[HSE06] GaSc3InN5 (Imm2): density = 5.784 g/cm³, mean distance to the nearest neighbour = 2.190 Å, lattice constant a = 3.166 Å, lattice constant b = 4.508 Å, lattice constant c = 15.67 Å, mean distance from the Ga site to its 6 nearest neighbours = 2.197 Å
[r2SCAN] AuCu2Al (Pmmm): density = 10.62 g/cm³, mean distance to the nearest neighbour = 2.589 Å, lattice constant a = 2.998 Å, lattice constant b = 3.332 Å, lattice constant c = 5.492 Å, mean distance from the Al site to its 12 nearest neighbours = 2.676 Å
[HSE06] PbTe (P63/mmc): density = 6.479 g/cm³, mean distance to the nearest neighbour = 3.174 Å, lattice constant a = 5.497 Å, lattice constant c = 6.558 Å, mean distance from the Pb site to its 4 nearest neighbours = 3.200 Å; vs experiment: PbTe (rock salt, Fm-3m): density 8.164 g/cm³
[r2SCAN] Ag₂H₆N₂IBr (No. 6): density = 4.124 g/cm³, mean distance to the nearest neighbour = 1.483 Å, lattice constant a = 4.407 Å, lattice constant b = 6.039 Å, lattice constant c = 6.964 Å, β of the conventional cell = 97.27 °
[r2SCAN+rVV10] Zn₄TeS₃ (No. 6): density = 4.571 g/cm³, mean distance to the nearest neighbour = 2.358 Å, lattice constant a = 6.532 Å, lattice constant b = 3.952 Å, lattice constant c = 6.839 Å, β of the conventional cell = 92.72 °
[r2SCAN] AuSe2 (P63/mmc): density = 8.026 g/cm³, mean distance to the nearest neighbour = 2.488 Å, lattice constant a = 4.095 Å, lattice constant c = 10.11 Å, mean distance from the Au site to its 6 nearest neighbours = 2.718 Å
[r2SCAN] Si₃P₄ (No. 227): density = 2.893 g/cm³, mean distance to the nearest neighbour = 2.317 Å, lattice constant a = 9.850 Å, mean distance from the P site to its 4 nearest neighbours = 2.353 Å
[r2SCAN] Cu₂GaBSe₄ (No. 82): density = 5.626 g/cm³, mean distance to the nearest neighbour = 2.211 Å, lattice constant a = 5.437 Å, lattice constant c = 10.45 Å, mean distance from Ga to its 4 nearest neighbours = 2.424 Å, mean distance from B to its 4 nearest neighbours = 2.090 Å
[r2SCAN] Cs₂ZnF₄ (No. 139): density = 5.123 g/cm³, mean distance to the nearest neighbour = 2.322 Å, lattice constant a = 4.267 Å, lattice constant c = 14.50 Å, mean distance from the Cs site to its 9 nearest neighbours = 3.034 Å
[r2SCAN] NbSi (No. 62): density = 6.538 g/cm³, mean distance to the nearest neighbour = 2.509 Å, lattice constant a = 6.511 Å, lattice constant b = 3.759 Å, lattice constant c = 5.022 Å, shortest distance from Nb to another atom = 2.607 Å
[r2SCAN] Ru3PtCu2Al6 (I4mm): density = 8.214 g/cm³, mean distance to the nearest neighbour = 2.552 Å, lattice constant a = 4.275 Å, lattice constant c = 17.42 Å, mean distance from Ru to its 14 nearest neighbours = 2.751 Å, mean distance from Pt to its 14 nearest neighbours = 2.783 Å
[r2SCAN] CuBC4N4 (P-43m), -0.8% biaxial strain in the (001) plane: density = 1.901 g/cm³, mean distance to the nearest neighbour = 1.273 Å, shortest distance from C to its first shell of neighbours = 1.152 Å, longest distance from C to its first shell of neighbours = 1.152 Å, strain normal to the (001) plane = 1.394 %; vs experiment: unstrained CuBC4N4 (P-43m): density 1.94 g/cm³ (experimental density, not X-ray)
[r2SCAN] tetragonal silver indium selenide: density = 5.627 g/cm³, mean distance to the nearest neighbour = 2.621 Å, lattice constant a = 6.151 Å, lattice constant c = 11.87 Å, mean distance from Se to its 4 nearest neighbours = 2.633 Å; vs experiment: density 5.81 g/cm³ (chalcopyrite, X-ray), a = 6.102, c = 11.69 Å (chalcopyrite, 298 K)
[PBEsol] WAlB4 (P6/mmm): density = 8.198 g/cm³, mean distance to the nearest neighbour = 1.943 Å, lattice constant a = 2.965 Å, lattice constant c = 6.761 Å, mean distance from the W site to its 12 nearest neighbours = 2.436 Å
[r2SCAN] ZnCdHgAsI₃ (No. 6): density = 5.410 g/cm³, mean distance to the nearest neighbour = 2.600 Å, lattice constant a = 7.407 Å, lattice constant b = 4.546 Å, lattice constant c = 7.603 Å, β of the conventional cell = 90.40 °
[HSE06] BaAl₂PbO₆ (No. 148): density = 5.579 g/cm³, mean distance to the nearest neighbour = 2.005 Å, lattice constant a = 5.183 Å, lattice constant c = 18.98 Å, mean distance from the Al site to its 3 nearest neighbours = 1.901 Å
[r2SCAN] SrSnSO₆ (No. 149): density = 4.808 g/cm³, mean distance to the nearest neighbour = 1.821 Å, lattice constant a = 5.021 Å, lattice constant c = 5.289 Å, mean distance from the S site to its 6 nearest neighbours = 1.689 Å
[HSE06] Zr₂Ti₂Pd₃PtSi₄ (No. 42): density = 7.128 g/cm³, mean distance to the nearest neighbour = 2.556 Å, lattice constant a = 8.408 Å, lattice constant b = 8.420 Å, lattice constant c = 11.91 Å, mean distance from Pt to its 8 nearest neighbours = 2.581 Å
[r2SCAN] MgHf₄InN₂ (No. 187): density = 10.77 g/cm³, mean distance to the nearest neighbour = 2.463 Å, lattice constant a = 3.234 Å, lattice constant c = 15.00 Å, mean distance from the Hf site to its 3 nearest neighbours = 2.240 Å
[r2SCAN] ZrAlC₂ (No. 123): density = 5.043 g/cm³, mean distance to the nearest neighbour = 2.226 Å, lattice constant a = 3.243 Å, lattice constant c = 4.452 Å, mean distance from the Zr site to its 6 nearest neighbours = 2.271 Å
[r2SCAN] W2TaAl (P42/mmc): density = 14.99 g/cm³, mean distance to the nearest neighbour = 2.585 Å, lattice constant a = 5.037 Å, lattice constant c = 5.024 Å, mean distance from the Ta site to its 2 nearest neighbours = 2.512 Å
[r2SCAN] Mg2AsH (R-3m): density = 2.376 g/cm³, mean distance to the nearest neighbour = 2.007 Å, lattice constant a = 4.127 Å, lattice constant c = 17.70 Å, mean distance from the As site to its 6 nearest neighbours = 2.649 Å
[r2SCAN] CoNi₃Mn₄ (No. 229): density = 7.706 g/cm³, mean distance to the nearest neighbour = 2.515 Å, lattice constant a = 5.809 Å, mean distance from Ni to its 8 nearest neighbours = 2.515 Å, mean distance from Co to its 8 nearest neighbours = 2.515 Å
[r2SCAN] La₂NiTe (No. 166): density = 6.440 g/cm³, mean distance to the nearest neighbour = 3.028 Å, lattice constant a = 4.232 Å, lattice constant c = 23.15 Å, mean distance from the Ni site to its 6 nearest neighbours = 2.934 Å